DFT results

Compound  Space group  Case  Functional  Distance from the Na atom to its nearest neighbour, B (charge 0) [Å]
BN  F-43m  interstitial Na  DD-RSH-CAM  1.79